Relaxed structures from a DFT study of the gas-phase ligand exchange Ni(Me-amd)2 + BH3 → NiH(Me-amd) + BH2N(C(CH3)(NCH3))(CH3); Me-amd: N,N'-dimethylacetamidinate

They can include metastable forms and fragments. Learned potentials proposed many of the starting structures.

An intermediate (1 B, 8 C, 21 H, 4 N and 1 Ni atoms, singlet), relaxed in ωB97X-D3(BJ):
35
pbc="F F F"
Ni -0.549 0.451 0.138
C -2.105 -2.154 -0.726
H -3.153 -2.447 -0.913
H -1.509 -2.441 -1.614
H -1.748 -2.758 0.119
N -1.995 -0.749 -0.397
C -2.357 0.18 -1.279
C -3.133 -0.095 -2.538
H -3.569 0.825 -2.948
H -2.46 -0.526 -3.297
H -3.936 -0.821 -2.351
N -1.848 1.35 -0.93
C -1.79 2.491 -1.814
H -1.339 3.334 -1.272
H -2.797 2.806 -2.141
H -1.174 2.306 -2.713
C -0.099 -1.676 2.081
H -1.189 -1.589 1.989
H 0.193 -2.682 1.729
H 0.148 -1.602 3.154
N 0.51 -0.61 1.302
C 1.793 -0.343 1.422
C 2.706 -1.172 2.293
H 2.837 -0.687 3.274
H 3.699 -1.276 1.837
H 2.301 -2.176 2.462
N 2.286 0.711 0.77
C 3.687 1.08 0.876
H 3.815 2.061 0.402
H 4.351 0.366 0.357
H 4.019 1.163 1.924
B 1.334 1.49 -0.153
H 1.752 2.581 -0.457
H 0.29 1.782 0.565
H 1.028 0.829 -1.151

The reactants' complex (1 B, 8 C, 21 H, 4 N and 1 Ni atoms, singlet), relaxed in ωB97X-D3(BJ):
35
pbc="F F F"
Ni -0.241 -0.264 -0.263
C -2.488 0.161 1.821
H -3.574 -0.028 1.886
H -1.996 -0.468 2.575
H -2.293 1.212 2.097
N -1.974 -0.18 0.513
C -2.398 0.398 -0.6
C -3.577 1.321 -0.716
H -4.064 1.213 -1.695
H -3.234 2.364 -0.622
H -4.313 1.13 0.075
N -1.553 0.113 -1.591
C -1.531 0.876 -2.818
H -2.499 0.825 -3.347
H -1.285 1.945 -2.663
H -0.772 0.453 -3.492
C 2.153 -0.287 -2.308
H 3.221 -0.55 -2.285
H 1.635 -0.961 -3.007
H 2.047 0.74 -2.689
N 1.523 -0.378 -1.013
C 2.065 -0.702 0.098
C 3.463 -1.14 0.391
H 3.469 -2.21 0.652
H 3.825 -0.576 1.262
H 4.138 -0.982 -0.459
N 1.087 -0.574 1.12
C 1.002 -1.712 2.037
H 0.888 -2.663 1.492
H 0.122 -1.563 2.675
H 1.888 -1.76 2.693
B 1.284 0.834 1.913
H 2.338 0.758 2.541
H 1.318 1.718 1.07
H 0.326 0.935 2.658
